Computed values

Within GGA-PBE, VWS2Se2 (P3m1, trigonal) is found to have a magnetic moment per atom of 0.14 μ_B/atom.